First-principles data

[r²SCAN with HSE06 band edges] Ba3W2O9 (R-3c, rhombohedral), substitutional K on the Ba site: emission FWHM at 300 K for electron capture in charge state 0 = 0.72 eV
[r2SCAN] Hf0.25Mn0.75B2 (P6/mmm, hexagonal), statistically disordered mixed crystal: energy of mixing = 81.3 meV per atom, interaction parameter of mixing Ω_mix = 1.300 eV per shared site, crystallographic density D_x = 6.90 g cm⁻³, excess volume relative to Vegard's law = 3.2 %
[r²SCAN with HSE06 band edges] Lu3ScO6 (R-3), O vacancy, site 18f at 0.03 0.21 0.4, in the growth that favours it most: defect formation energy of the +2 charge state for E_F at the valence band edge = -6.35 eV, defect formation energy of the +1 charge state for E_F at the valence band edge = -3.44 eV, defect formation energy of the 0 charge state for E_F at the valence band edge = 0.53 eV, defect formation energy of the -1 charge state for E_F at the valence band edge = 6.14 eV, defect formation energy of the -2 charge state for E_F at the valence band edge = 12.04 eV, defect formation energy of the -3 charge state for E_F at the valence band edge = 18.14 eV
[r²SCAN+rVV10 with HSE06 band edges] SrZn2Sb2 (P-3m1, trigonal), Zn-site vacancy: transition level ε(-/0) measured from the VBM = 0.01 eV, transition level ε(-/0) measured down from the CBM = 0.36 eV, transition level ε(2-/-) measured from the VBM = 0.05 eV, transition level ε(2-/-) measured down from the CBM = 0.33 eV
[r²SCAN+U] BaCaFeF7 (P2/c), (010) surface, ending in half a plane of F over 2 F: surface relaxation Δz of the outer F atoms (relative to the slab center, outward positive) = -0.10 Å
[HSE06] CaGa2As2 (P63/mmc, hexagonal), substitutional Ge on the As site: transition level ε(-/0) measured from the VBM = 0.00 eV, transition level ε(-/0) measured down from the CBM = 0.48 eV
[r²SCAN+rVV10] VPS4 (P-1): E above hull = 19 meV per atom, cohesive energy (E_coh) = 4.12 eV atom⁻¹, crystallographic density D_x = 2.88 g cm⁻³
[HSE06] cubic scandia (Ia-3, cubic), substitutional Cl on the O site: transition level ε(0/+) measured from the VBM = 5.07 eV, transition level ε(0/+) measured down from the CBM = 0.64 eV, transition level ε(-/0) measured from the VBM = 5.35 eV, transition level ε(-/0) measured down from the CBM = 0.37 eV
[r2SCAN] Mg0.375Cu0.625WO4 (P2/c, monoclinic), statistically disordered mixed crystal (remark: The cell didn't keep the structure that is given, since it was strained by 5%, so its values are those of a distorted form): energy of mixing = 7.5 meV per atom, interaction parameter of mixing Ω_mix = 0.193 eV per shared site, net spin magnetic moment per atom = 0.00 μB per atom, crystallographic density D_x = 7.48 g cm⁻³, excess volume relative to Vegard's law = -0.5 %
[HSE06] gallium orthophosphate(001) surface (C2221, orthorhombic), terminated by half a plane of Ga, with O beneath, from the bulk band edges: electron affinity (EA) = 3.1 eV
[HSE06] Sr3MnSn2O9 (P-3m1), (01-11) surface, ending in MnSn2O6 over Sr3O3, from the bulk band edges: electron affinity (EA) = 3.9 eV
[r²SCAN+rVV10] Nb2VS6 (C2/m, monoclinic): exfoliation energy = 20.8 meV/Å², per-atom exfoliation energy = 69 meV per atom, interlayer binding energy for an energetically more favourable stacking = 23.0 meV/Å², N(E_F) of the monolayer = 0.40 per eV per atom, monolayer WF = 5.75 eV
[r²SCAN with HSE06 band edges] CuNiSbS3 (P212121), Te on Sb's site, in the growth that favours it most: defect formation energy of the +1 charge state for E_F at the valence band edge = 0.24 eV, defect formation energy of the 0 charge state for E_F at the valence band edge = 1.47 eV
[r2SCAN] Ruddlesden-Popper K3Cu2F7(101) surface, K-terminated, with F, K and F beneath and, on the other side, F-terminated, with K and F beneath: mean E_surf = 0.51 J m-2, average isotropic surface stress (positive = tensile) = 0.4 N/m
[r2SCAN] Ca8Al3(010) surface (P-1, triclinic), terminated by half a plane of Ca2Al, with Ca beneath: direction-averaged surface stress (tensile positive) = 0.6 N/m
[r2SCAN] niobium digermanide (P6222, hexagonal), isolated Co solute atom (remark: it replaces Ge; with a chemical potential of -0.07 eV for the replaced atom): ΔH_sol (elemental solute reference) = 0.83 eV
[r²SCAN+rVV10] PbMgGe2Cl8 (P-1, triclinic): average volume per atom = 27 Å^3/atom
[r²SCAN with HSE06 band edges] half-Heusler TaPtGa, substitutional C on the Ga site, in the growth environment that most promotes this defect (remark: further charges may be stable): defect formation energy E^f for a mid-gap Fermi level = 5.50 eV
[HSE06] Ca2PdO4 (Pbam, orthorhombic), substitutional F on the O site, Wyckoff site 4h, x = 0.13, y = 0.8, z = 0.5 (remark: further charges may be stable): transition level ε(0/+) measured from the VBM = 1.70 eV, transition level ε(0/+) measured down from the CBM = 0.74 eV
[r²SCAN+rVV10] Ba6ZrS8(100) surface (Fm-3m, cubic), Ba2ZrS4-terminated, with S beneath, from the bulk band edges: E_vac − E_VBM = 5.0 eV
[CCSD(T) embedded in RPA+] ZrO2, Zr migration by the vacancy mechanism, monoclinic, charge -4 (remark: not checked against measurements): E_mig for one 3.44 Å hop (second-shortest jump length) = 3.01 eV
[r²SCAN with HSE06 band edges] InAl3N4 (Cm, monoclinic), In-site vacancy: emission FWHM at 300 K for electron capture in charge state 0 = 0.45 eV
[r2SCAN] fcc copper, migration of the Ga_Cu–V_Cu pair: migration barrier for 3D diffusion = 0.82 eV, highest transition-state energy among solute hops = 0.56 eV, Q_d = 1.83 eV, vacancy formation energy E_f = 1.18 eV, solute-vacancy binding energy (positive when binding is favorable) = 0.17 eV; vs expt.: Cu (Fm-3m): activation energy of diffusion 45.9 kcal/mol (for Ga, radioactive tracer)
[HSE06] SrSeO3 (Pnma), (010) surface, ending in O over SrSeO, from the bulk band edges: E_vac − E_VBM = 7.3 eV